DFT results

We ran r2SCAN meta-GGA on a neutral As vacancy (site 2 of 3) in La₂MnPt₃As₄ (P4̄m2) (30-atom cell) (remark: not the ground state) and found that its electronic density of states near the Fermi level (within about 0.4 eV) is 0.355 states/eV per atom, its electron spin polarization in an energy window around EF is -8.80 %, its M_tot per cell is 13.02 Bohr magnetons and its highest spin magnetic moment among all atomic sites is 3.930 Bohr magnetons.
We ran r2SCAN meta-GGA on substitutional Sr on the Ba site (site 2 of 2) in Ba₃FeSn₂O₉ (P3̄m1) (1 in 9) and found that its electronic density of states near the Fermi level (within about 0.4 eV) is 0.100 states/eV per atom, its electron spin polarization in an energy window around EF is 92.37 %, its M_tot per cell is 12 Bohr magnetons and its highest spin magnetic moment among all atomic sites is 3.450 Bohr magnetons.